{"formula": "intermetallic VMnAl2", "sg": "F-43m", "case": "-2% uniaxial strain parallel to [110]", "xc": "rSCAN", "remark": "doubtful", "calculated band gap [eV]": 0.3}
{"formula": "ScZrRuFe", "sg": "F-43m", "case": "-1.5% biaxial strain in the (001) plane", "xc": "DFT-PBEsol", "density of states within about 0.2 eV of the Fermi level [states/eV per atom]": 0.710, "mean Fermi velocity [10⁵ m/s]": 4.141, "energy relative to the unstrained cell [meV/atom]": 7.586, "mean in-plane stress, positive in tension [GPa]": -5.358}
{"formula": "intermetallic TaAgAl", "sg": "I4mm", "xc": "DFT-PBEsol", "elastic constant C13 [GPa]": 125.8, "elastic constant C33 [GPa]": 173.0, "elastic constant C44 [GPa]": 86.21, "Drude plasma energy (mean over directions) [eV]": 4.152, "Drude plasma energy (in the basal plane) [eV]": 4.384, "Drude plasma energy (along c) [eV]": 3.646}
{"formula": "La2Se3S", "sg": "Imm2", "xc": "MN12-L", "mean electron effective mass [m_e]": 0.66}
{"formula": "scandium aluminum oxide Sc2AlO", "sg": "P6_3/mmc", "xc": "DFT (r2SCAN)", "phonon-limited resistivity at 300 K [μΩ cm]": 24}
{"formula": "Y2SiMoO8", "sg": "I-4", "case": "+1.2% isotropic strain within the (001) plane", "xc": "r²SCAN+D3(BJ)-ATM", "volume [Å³/atom]": 12}
{"formula": "intermetallic Ir2PdGa3", "sg": "P4/mmm", "case": "applied [100]–[001] shear of +3%", "xc": "MACE-MPA-0 (machine-learned potential)", "remark": "without LO-TO splitting", "highest zone-center phonon frequency [cm-1]": 210}
{"formula": "intermetallic Ca2Mg3Pd", "sg": "R-3m", "xc": "DFT-PBEsol", "phonon-limited resistivity at 300 K [μΩ cm]": 14}
{"formula": "calcium copper fluoride CaCuF6", "sg": "R-3", "case": "+0.8% isotropic strain within the (0001) plane", "xc": "DFT-PBEsol", "lowest optical phonon at the zone centre (negative if imaginary) [cm⁻¹]": 102.2}
{"formula": "BaSrZn2SiGe", "sg": "P3m1", "xc": "PET-MAD-S 1.6 (machine-learned potential)", "formation energy [eV/atom]": -0.6}
{"formula": "Mg3Te2S", "sg": "Cc", "case": "-0.75% isotropic strain within the (001) plane", "xc": "DFT-PBEsol", "energy relative to the unstrained cell [meV/atom]": 0.755, "mean in-plane stress, positive in tension [GPa]": -0.554}
{"formula": "Ba4Mg2BiAsSb2", "sg": "Pm", "xc": "DFT (r2SCAN)", "mean distance from the Mg site to its first shell of neighbours [Å]": 3.125}
{"formula": "intermetallic Ag3AuSn", "sg": "Cm", "xc": "DFT (r2SCAN)", "formation energy [eV/atom]": 0.0}
{"formula": "intermetallic TiAg", "sg": "Pmma", "case": "(010) biaxial strain, ε_∥ = +2.4%, ε_⊥ = 0", "xc": "HSE03", "net magnetic moment [μB/atom]": 0.8}
{"formula": "BaTiP2O8", "sg": "P-3m1", "xc": "SevenNet-0+D3(BJ) (machine-learned potential)", "shear modulus (Hill average) [GPa]": 40.48, "Young's modulus (Hill average) [GPa]": 102.6, "elastic constant C11 [GPa]": 168.8, "elastic constant C12 [GPa]": 90.29, "elastic constant C13 [GPa]": 33.72, "elastic constant C33 [GPa]": 81.36}
{"formula": "Ga4AlN2As3", "sg": "R3m", "case": "+1% biaxial strain in the (0001) plane, other dimensions held", "xc": "PET-OMat-S (machine-learned potential)", "lowest optical phonon at the zone centre (negative if imaginary) [cm⁻¹]": 44.66}
{"formula": "Ga3Al2N4P", "sg": "Cm", "xc": "hybrid DFT (HSE06)", "formation energy [eV/atom]": -0.7}
{"formula": "AuAsO4", "sg": "C2/c", "case": "same cell size and shape as AuPO4", "xc": "HLE16", "calculated band gap [eV]": 1.9}
{"formula": "lithium zinc gallium selenide LiZn2GaSe4", "sg": "I-42m", "xc": "SevenNet-l3i5 (machine-learned potential)", "elastic constant C44 [GPa]": 25.54, "Poisson's ratio (Hill average)": 0.318, "longitudinal speed of sound in a polycrystal [km/s]": 3.840, "transverse speed of sound in a polycrystal [km/s]": 1.983, "elastic Debye temperature [K]": 230.1}
{"formula": "nickel zinc telluride NiZnTe", "sg": "P4/nmm", "xc": "MACE-MPA-0 (machine-learned potential)", "volume [Å³/atom]": 18}
{"formula": "BeHg4SSe4", "sg": "R3m", "xc": "DFT-PBEsol", "lowest optical phonon at the zone centre (negative if imaginary) [cm⁻¹]": 17.64}
{"formula": "CdSiPAs", "sg": "I212121", "xc": "DFT (LDA)", "volume [Å³/atom]": 22}
{"formula": "cadmium cobalt oxide CdCo2O3", "sg": "P3m1", "xc": "hybrid DFT (HSE06)", "remark": "not the ground state; doubtful", "calculated band gap [eV]": 1.1}
{"formula": "magnesium mercury tungsten nitride MgHg2WN4", "sg": "I-42m", "xc": "PET-MAD-S 1.6 (machine-learned potential)", "volume [Å³/atom]": 15}